First-principles data

We ran r²SCAN on YZn2MoO6 (P42/n) and found that its volume is 11.1 Å³/atom.
We ran r²SCAN on MnCo3Ga4 (#139) and found that its volume is 12.3 Å³/atom.
We ran r²SCAN+rVV10 on CuPt-ordered In2SbAs (#160) and found that its volume is 31.4 Å³/atom.
When Cu2SnPS4F (#4) is calculated with r²SCAN+rVV10, the volume is 18.8 Å³/atom.
We ran r²SCAN+rVV10 on Bi2IrVTe6 (P21) and found that its volume is 30.0 Å³/atom.
When Na4CdOF4 (P4/mmm) is calculated with r²SCAN, the volume is 12.3 Å³/atom.
We ran r²SCAN on CaZn2O3 (#160) and found that its volume is 12.7 Å³/atom.
We ran r²SCAN+rVV10 on B12OS (#160) and found that its volume is 8.0 Å³/atom.